DFT results

At the PBEsol level, structure no. 398307 of silicon in the +2 charge state, with addition of 2 aluminum and 1 arsenic and removal of 1 silicon atom(s) shows a ΔE vs. initial structure of -0.21 eV.